* FeCrO3 (R32, No. 155), +1.5% biaxial strain in the (11-20) plane: PBE εzz (z normal to the (11-20) plane) -1.343 %
* InScZnO4 (R3m), -0.8% biaxial strain in the (11-20) plane: PBEsol εzz (z normal to the (11-20) plane) 0.831 %
* NbGaC2 (P63mc, No. 186), +1.5% biaxial strain in the (11-20) plane: PBEsol εzz (z normal to the (11-20) plane) -1.327 %
* GaN, -3% biaxial strain in the (11-20) plane: PBE εzz (z normal to the (11-20) plane) 2.114 %